Simulation summary

formula; system; theory; remark; ΔBE(O 1s) relative to the O mean in the defect-free film [eV]
a-InGaZnO4; O atom (neighbours Ga at 1.81 Å (which has 4 O), Ga at 1.85 Å (4 O), Zn at 2.08 Å (4 O)), non-defective cell, melt-quench realization 5; r²SCAN ΔSCF; "not checked against measurements; a learned potential made the glass"; 0.72